r²SCAN gives Y3Mg3RhGa2 [P-62m] a colour CIELAB (L*) of 82, a colour CIELAB (a*) of -11, a colour CIELAB (b*) of 13 and a colour CIELAB (C*) of 17. r2SCAN+rVV10 shifted to the HSE06 gap gives C4H12N6NiS2 [P2_1/c] an onset of direct absorption at 1 per μm of 3.83 eV, a computed onset above band gap of 0.19 eV, an onset of direct absorption at 10 per μm of 5.57 eV, a direct absorption at 589 nm of 0.00 per μm and an efficiency of an ideal solar cell 0.5 μm thick by direct absorption of 0.2 %. r²SCAN predicts that Zr2Fe3Al [P63/mmc] has a field gradient Vzz (Zr) of -0.94 ×10²¹ V/m², a field gradient's asymmetry (Zr) of 0.00, a quadrupole coupling size (Zr) of 4.02 MHz, a highest NQR line (Zr) of 1.20 MHz, a field gradient Vzz (Fe) of -4.74 ×10²¹ V/m² and a field gradient's asymmetry (Fe) of 0.03. r2SCAN+rVV10 gives CsAuSeS2 [C2/c] a volume of 29 Å³/atom. r2SCAN+rVV10 gives C8H9N3S [P21] an electron effective mass of 13.00 m_e. r2SCAN+rVV10 gives CaInAs [P4/nmm] a nearest neighbours (In–As) of 2.54 Å and a nearest neighbours (Ca–As) of 2.96 Å. r²SCAN predicts that ZrRhPd [Cm] has a permittivity at 633 nm (ε1) of 6.8 and a permittivity at 633 nm (ε2) of 26. r2SCAN shifted to the HSE06 gap gives K4CdV5O15Cl [P4] a refractive index at long wavelengths of 1.87, an electronic permittivity of 3.51, a refractive index at 589 nm of 1.93, a birefringence at long wavelengths of 0.019, a birefringence at 589 nm of 0.001 and a Abbe number of 20. r2SCAN+rVV10 gives C14H14Cl2N4Pb [P2/c] a hole density of states mass of 6.4 m_e, an effective density of valence states at 300 K of 4.1e+20 per cm³ and a distance to the next valence band of 0.00 eV. r²SCAN gives La5O4(TeO3)2I3 [C2/m] an electrons per atom (filled shells, La 5d) of 1.2, a band centre from the valence band top (filled shells, La 5d) of -2.76 eV, an electrons per atom (filled shells, La 4f) of 0.2, a band centre from the valence band top (filled shells, La 4f) of -1.87 eV, an electrons per atom (filled shells, Te 5s) of 1.4 and a band centre from the valence band top (filled shells, Te 5s) of -8.98 eV. r²SCAN predicts that NbAuIn2 [P4/mmm] has a resistivity times mean free path along worst axis of 22.5 ×10⁻¹⁶ Ω m². r²SCAN predicts that Hg3Tl [Pm-3m] has a shear modulus of 2.8 GPa, a Young's modulus of 8.2 GPa, a Poisson ratio of 0.45, a density of 12.3 g/cm³, a hydrostatic bulk modulus of 27.4 GPa and a universal anisotropy index of 1.1. r²SCAN gives Pd3Ga2Al8 [Cmmm] an elastic constant (C44) of 71.9 GPa, an elastic constant (C55) of 47.3 GPa and an elastic constant (C66) of 54.9 GPa. r2SCAN+rVV10 predicts that K3YAc2Se6 [C2/m] has a computed least direct gap with spin-orbit coupling of 2.64 eV. r²SCAN gives BaMg11Au [C2/m] a mean Bader basin volume (Ba) of 30.6 Å³, a mean Bader basin volume (Mg) of 18.0 Å³ and a mean Bader basin volume (Au) of 63.0 Å³. r²SCAN gives Zr2CoGe [P2_1/m] an elastic constant (C11) of 243 GPa, an elastic constant (C12) of 87.5 GPa, an elastic constant (C13) of 88.1 GPa, an elastic constant (C22) of 181 GPa, an elastic constant (C23) of 121 GPa and an elastic constant (C33) of 165 GPa.